Computed values

CuAl2-type Ta2Ni [I4/mcm] was studied in PET-OMat-S (machine-learned potential), where its ΔEf equals -0.24 eV/atom.
Within r²SCAN, Ba2PtCuBiSb [P3m1] (2 + 2 superlattice) is found to have an atomic volume of 30.5 Å³/atom.
IrCo4Ni [C2, monoclinic] was studied in TASK, where its density of states N(E) averaged over approximately EF ± 0.4 eV equals 0.862 states/eV per atom, its degree of spin polarisation around EF equals -68.03 % and its largest single-site spin moment (m_max) equals 1.975 Bohr magnetons.
Ni4AlGaSi2Ge4 [P1, triclinic] (1 + 1 superlattice) was studied in PET-OMat-S (machine-learned potential), where its atomic volume equals 14.3 Å³/atom.
Within GLLB-SC, Ba2Mg2BiSbH2 [P2_1/m, monoclinic] (2 + 2 superlattice) is found to have a hole effective mass (harmonic mean over directions) of 0.445 m0.
Within HSE, Ca2Mg4Se3S3 [P2/c] (2 + 2 superlattice) is found to have an atomic volume of 20.7 Å³/atom.
Ti2Ru3Bi2 [R3m, rhombohedral] was studied in r²SCAN, where its mass density equals 10.86 g/cc, its ⟨dNN⟩ equals 2.696 angstrom, its cell parameter a equals 4.470 angstrom, its unit-cell parameter c equals 21.66 angstrom and its average distance between Bi and its 11 nearest neighbours equals 2.922 angstrom.
Ta2AsP [Cm, monoclinic] was studied in GGA-PBEsol, where its atomic volume equals 16.3 Å³/atom.